Simulation summary

Formula & Symmetry & Functional & Remark & Energy of formation [eV per atom] & measured \\
\hline
LaNiRu & #74 & r2SCAN meta-GGA & - & -0.2 & - \\
Fe3Ir4Ga & P4/mmm & GGA-PBEsol & - & 0.0 & - \\
Ag$_2$S$_3$ & #43 & TM & doubtful: it includes the strain energy of another functional's geometry & 0.2 & - \\
HfS$_3$Se$_3$Sn$_2$ & #156 & r²SCAN+D3(BJ) & - & -0.9 & - \\
C$_2$Hf$_3$ & #166 & GGA-PBEsol & - & -0.8 & - \\
CuMo & #59 & HSE06 hybrid DFT & doubtful: it includes the strain energy of another functional's geometry & 0.3 & - \\
NSc$_2$TiZn & #123 & PET-OMat-S (machine-learned potential) & - & -1.0 & - \\
HfNi$_6$Sn & #123 & HSE06 hybrid DFT & - & -0.3 & - \\
AlInTa$_2$ & #119 & mBEEF & - & 0.1 & - \\
GaInIr$_2$ & #123 & vdW-DF-cx & doubtful: it includes the strain energy of another functional's geometry & -0.2 & - \\
Te$_4$Ti$_5$Zr & #65 & rVV10 & - & -0.5 & - \\
Hf4GaSnN2 & P-6m2 & WC & doubtful: it includes the strain energy of another functional's geometry & -1.2 & - \\
AgAuTi$_6$ & #200 & WC & - & -0.2 & - \\
BaCuGe$_2$ & #166 & HSE06 hybrid DFT & doubtful: it includes the strain energy of another functional's geometry & -0.3 & - \\
β-diniobium carbide & - & PET-OMAD-S (machine-learned potential) & - & -0.6 & Nb2C (α, orthorhombic): formation enthalpy = -191.5 kJ/mol, or -0.6616 eV/atom \\
Mo2InGaO6 & Pm & r2SCAN meta-GGA & - & -1.7 & - \\